DFT results

[r²SCAN on HSE06 geometries] corundum (alumina), F–vacancy defect pair (FO–VAl), charge -1, spin 1/2, about C1 symmetry, nucleus: Al with 6 O at 1.82 to 2.01 Å, 1.87 Å from the atom with the most spin (remark: the isotropic part lacks core polarization): isotropic hyperfine parameter a for ²⁷Al = -18.9 MHz, ²⁷Al anisotropic hyperfine constant b (A∥ = a + 2b) = 1.00 MHz
[r²SCAN on HSE06 geometries] wurtzite aluminum nitride in P63mc, H–H defect pair (H_i–H_i), charge -1, spin 1/2, about C3v symmetry, nucleus: Al with 4 N at 1.88 to 1.89 Å, 3.83 Å from the atom with the most spin, mean of 3 alike (remark: this charge is never the stable one; the isotropic part lacks core polarization): isotropic hyperfine parameter a for ²⁷Al = 3.06 MHz, ²⁷Al anisotropic hyperfine constant b (A∥ = a + 2b) = 0.56 MHz
[DD-PBE0 on HSE06 geometries] beta-silicon nitride in P63/m, Al dopant on a Si site (AlSi), charge 0, spin 1/2, about Cs symmetry, nucleus: Al with 4 N at 1.81 to 1.91 Å, part of the defect, 1.91 Å from the atom with the most spin (remark: the isotropic part lacks core polarization): isotropic hyperfine parameter a for ²⁷Al = -19.2 MHz, ²⁷Al anisotropic hyperfine constant b (A∥ = a + 2b) = 0.44 MHz
[HSE06] monoclinic hafnium oxide in P21/c, Al dopant on a Hf site (AlHf), charge +1, spin 1, about C1 symmetry, nucleus: Al with 6 O at 1.84 to 2.10 Å, part of the defect, 2.1 Å from the atom with the most spin (remark: a lower, rearranged state exists; the isotropic part lacks core polarization): isotropic hyperfine parameter a for ²⁷Al = -7.74 MHz, ²⁷Al anisotropic hyperfine constant b (A∥ = a + 2b) = 0.41 MHz
[DD-PBE0 on HSE06 geometries] silicon-I, Al–vacancy pair (AlSi–VSi), charge -1, spin 1, about D3d symmetry, nucleus: Al with 6 Si at 2.74 to 2.76 Å, part of the defect, 2.74 Å from the atom with the most spin (remark: the ground state is unsure; the isotropic part lacks core polarization): isotropic hyperfine parameter a for ²⁷Al = -50.6 MHz, ²⁷Al anisotropic hyperfine constant b (A∥ = a + 2b) = 0.53 MHz
[HSE06] alpha-quartz silica in P3221, Al–F defect pair (AlSi–FO), charge -1, spin 1/2, about C1 symmetry, nucleus: Al with 3 O at 1.71 to 1.73 Å and 1 F at 1.76 Å, part of the defect, 2.97 Å from the atom with the most spin (remark: this charge is never the stable one; the isotropic part lacks core polarization): isotropic hyperfine parameter a for ²⁷Al = 6.47 MHz, ²⁷Al anisotropic hyperfine constant b (A∥ = a + 2b) = 2.49 MHz
[r²SCAN on HSE06 geometries] 4H-silicon carbide in P63mc, Al–C defect pair (Al_Si–C_i), 4H polytype, charge 0, spin 1/2, on the quasi-cubic site of Si, about Cs symmetry, nucleus: Al with 5 C at 1.94 to 2.17 Å, part of the defect, 2.17 Å from the atom with the most spin (remark: the isotropic part lacks core polarization): isotropic hyperfine parameter a for ²⁷Al = -5.36 MHz, ²⁷Al anisotropic hyperfine constant b (A∥ = a + 2b) = -0.26 MHz